Compound	Case	Method	Remark	Momentum-transport cross section for collisions at 100 eV [Å²]	Momentum-transport cross section for collisions at 300 eV [Å²]	Momentum-transport cross section for collisions at 1000 eV [Å²]	Momentum-transport cross section for collisions at 3000 eV [Å²]
lanthanum–iridium neutral-atom pair in isolation	classical trajectories on the repulsive branch of the lowest potential curve found, at the stated c.m. energy	scalar-relativistic LDA	not checked against measurements	5.27	3.68	2.22	1.26